First-principles data

Task: estimate the r²SCAN-L result for ZrCu4Ga (F-43m).
Answer: energy of formation -0.1 eV/atom

Q: What does DFT (PBEsol) give for Mg2Y3Al (P-3m1)?
A: The energy of formation is -0.2 eV/atom.

Q: What does r2SCAN meta-GGA give for TlSeO2F (P2_1/m)?
A: The energy of formation is -1.2 eV/atom.

Task: estimate the r2SCAN meta-GGA result for SrIr2SiGe (I4mm).
Answer: energy of formation -0.8 eV/atom

Q: What does HSE06 hybrid DFT give for MnCo4Al2Cd (Pmmm) (remark: doubtful: the cell isn't fully relaxed)?
A: The energy of formation is -0.2 eV/atom.

Q: What does PET-MAD-S 1.6 (machine-learned potential) give for LaY5Bi6 (C2/m)?
A: The energy of formation is -1.2 eV/atom.

Task: estimate the AM05 result for Au2Pt7 (P-31m).
Answer: energy of formation 0.0 eV/atom

Q: What does DFT (PBEsol) give for Pb3Hg3S2Te4 (P4mm)?
A: The energy of formation is -0.2 eV/atom.

Q: What does r2SCAN meta-GGA give for Ta2NbB4 (Immm) (remark: doubtful: it includes the strain energy of another functional's geometry)?
A: The energy of formation is -0.8 eV/atom.

Task: estimate the HSE06 hybrid DFT result for Ba2IrNiO6 (Fm-3m) (remark: doubtful: it includes the strain energy of another functional's geometry).
Answer: energy of formation -1.8 eV/atom

Task: estimate the HSE06 hybrid DFT result for Li2GeTe3 (Cc) (remark: doubtful: it includes the strain energy of another functional's geometry).
Answer: energy of formation -0.6 eV/atom

Task: estimate the optPBE-vdW result for Cu2HgSiS2TeSe (P1) (remark: doubtful: it includes the strain energy of another functional's geometry).
Answer: energy of formation -0.3 eV/atom

Task: estimate the DFT (PBEsol) result for Tl2RbAsF6 (Fm-3m).
Answer: energy of formation -2.0 eV/atom

Task: estimate the DFT (PBEsol) result for SrMoPO2 (P4/mmm).
Answer: energy of formation -1.6 eV/atom

Task: estimate the HSE06 hybrid DFT result for Zr3Rh2PdAl3 (P-62m) (remark: doubtful: it includes the strain energy of another functional's geometry).
Answer: energy of formation -1.0 eV/atom

Q: What does WC give for Ca2MgNi4Sn3 (P-4m2) (remark: doubtful: it includes the strain energy of another functional's geometry)?
A: The energy of formation is -0.4 eV/atom.

Task: estimate the LAK result for Cd2GeSe4 (I-42m) (remark: doubtful: it includes the strain energy of another functional's geometry).
Answer: energy of formation -0.6 eV/atom

Q: What does r2SCAN meta-GGA give for TiV3Sn2Ge2 (P3m1) (remark: doubtful)?
A: The energy of formation is -0.1 eV/atom.

Task: estimate the DFT (PBEsol) result for ScNb4Fe5 (P4/mmm).
Answer: energy of formation -0.1 eV/atom

Q: What does r2SCAN meta-GGA give for Li2PbGeS3Se (Cmm2) (Cm chemical order, 44% hetero-pairs)?
A: The energy of formation is -0.9 eV/atom.

Task: estimate the r2SCAN meta-GGA result for Ca2SO (Pmma).
Answer: energy of formation -2.5 eV/atom

Task: estimate the DFT-LDA result for Hf2TiTe6 (C2/m) (remark: doubtful: it includes the strain energy of another functional's geometry).
Answer: energy of formation -0.7 eV/atom

Task: estimate the WC result for Ba5SrLa2Cd8 (I4/mmm) (remark: doubtful: it includes the strain energy of another functional's geometry).
Answer: energy of formation -0.3 eV/atom

Task: estimate the MACE-MPA-0 (machine-learned potential) result for Ti3VNi4 (P4/mmm).
Answer: energy of formation -0.3 eV/atom

Q: What does TPSS give for Rh2Al3 (P-3m1) (remark: doubtful: it includes the strain energy of another functional's geometry)?
A: The energy of formation is -0.8 eV/atom.

Q: What does MACE-MPA-0 (machine-learned potential) give for Mg2ZrPbO6 (R3)?
A: The energy of formation is -2.5 eV/atom.

Task: estimate the TM result for Ti4MoPt3 (P4/mmm) (remark: doubtful: it includes the strain energy of another functional's geometry).
Answer: energy of formation -0.7 eV/atom

Q: What does DFT (PBEsol) give for Mn5Ni (P-62m)?
A: The energy of formation is -0.1 eV/atom.

Task: estimate the MS-PBEl result for Pd2GeSe6 (C2/m) (remark: doubtful: it includes the strain energy of another functional's geometry).
Answer: energy of formation -0.2 eV/atom

Q: What does DFT (PBEsol) give for Ir3AgCu4 (Cm)?
A: The energy of formation is 0.2 eV/atom.

Task: estimate the r²SCAN+rVV10 result for C2H7NS (Cc).
Answer: energy of formation -0.2 eV/atom

Task: estimate the r2SCAN meta-GGA result for Lu3Ga2Al2N7 (R3m).
Answer: energy of formation -1.2 eV/atom